When a Rh substitutional on Fe in cubic FeCo₂Ga [No. 225] (1/8 substitution) is calculated with MACE-MPA-0 (machine-learned potential), the substitutional energy is 0.9 eV.
When a Na substitutional on Ca in monoclinic BaCaMg [No. 12] (1/12 substitution) is calculated with GGA-PBEsol, the substitutional energy is 0.1 eV.